{"formula": "Li2SrNpSe4", "sg": "P2/m", "xc": "r2SCAN meta-GGA", "conduction-band effective mass along b [m₀]": 3.8, "electron effective mass along an axis tilted 2 degrees from [10−1] [m₀]": 12, "electron effective mass along an axis tilted 6 degrees from [101] [m₀]": 50}
{"formula": "monoclinic Cs2Ag2USe4", "sg": "No. 12", "xc": "r2SCAN+rVV10", "conduction-band effective mass along b [m₀]": 3.1, "electron effective mass m* along a direction tilted 3° from the reciprocal axis a* [m₀]": 26}
{"formula": "orthorhombic C12H8INO2", "sg": "No. 43", "xc": "r2SCAN+rVV10", "electron mass parallel to the c-axis [m₀]": 2.2, "conduction-band effective mass along b [m₀]": 5.8, "electron effective mass along a [m₀]": 20}
{"formula": "orthorhombic Rb2NbPdS4", "sg": "No. 70", "xc": "r2SCAN+rVV10", "electron effective mass along a [m₀]": 1.6, "electron mass parallel to the c-axis [m₀]": 3.3, "conduction-band effective mass along b [m₀]": 3.4}
{"formula": "tetragonal MgZnS2", "sg": "No. 115", "xc": "r2SCAN meta-GGA", "effective mass of electrons in the (001) plane [m₀]": 0.24, "electron mass parallel to the c-axis [m₀]": 0.26}
{"formula": "AuAlBr3Cl", "sg": "P1", "xc": "r2SCAN+rVV10", "electron effective mass along an axis tilted 2 degrees from [1−10] [m₀]": 0.22, "effective electron mass at 7° to the ab-plane normal [m₀]": 0.72, "electron effective mass along an axis tilted 9 degrees from [110] [m₀]": 0.95}
{"formula": "monoclinic C14H18Cl2N2PdS2", "sg": "No. 14", "xc": "r2SCAN+rVV10", "conduction-band effective mass along b [m₀]": 4.1}
{"formula": "monoclinic C14H15NO3S", "sg": "No. 4", "xc": "r2SCAN+rVV10", "conduction-band effective mass along b [m₀]": 2.0, "electron effective mass m* along a direction tilted 6° from the reciprocal axis a* [m₀]": 45}
{"formula": "monoclinic Rb2NpSnSe4", "sg": "No. 10", "xc": "r2SCAN+rVV10", "conduction-band effective mass along b [m₀]": 3.6, "effective mass m_n* for electrons 2° away from the a axis [m₀]": 5.5}
{"formula": "tetragonal LiNiCoF6", "sg": "No. 102", "xc": "r2SCAN+U", "effective mass of electrons in the (001) plane [m₀]": 24}
{"formula": "monoclinic Li2YPuS4", "sg": "No. 10", "xc": "r2SCAN meta-GGA", "conduction-band effective mass along b [m₀]": 4.9}
{"formula": "rhombohedral Na4U3NpN8", "sg": "No. 166", "xc": "r2SCAN meta-GGA", "effective mass of electrons in the (001) plane [m₀]": 20, "electron mass parallel to the c-axis [m₀]": 28}
{"formula": "monoclinic C7H4N2O2S2", "sg": "No. 14", "xc": "r2SCAN+rVV10", "effective electron mass at 11° to the ab-plane normal [m₀]": 6.8, "effective mass m_n* for electrons 11° away from the a axis [m₀]": 16}
{"formula": "rhombohedral CrMoO3", "sg": "No. 148", "xc": "r2SCAN+U", "effective mass of electrons in the (001) plane [m₀]": 5.1, "electron mass parallel to the c-axis [m₀]": 3.1}
{"formula": "monoclinic CsRbZnBr4", "sg": "No. 11", "xc": "r2SCAN+rVV10", "conduction-band effective mass along b [m₀]": 0.36, "m_e* at 17° from c [m₀]": 0.37, "electron effective mass m* along a direction tilted 17° from the reciprocal axis a* [m₀]": 0.43}
{"formula": "orthorhombic K2Li3F5", "sg": "No. 38", "xc": "r2SCAN meta-GGA", "conduction-band effective mass along b [m₀]": 0.70, "electron effective mass along a [m₀]": 0.72, "electron mass parallel to the c-axis [m₀]": 0.85}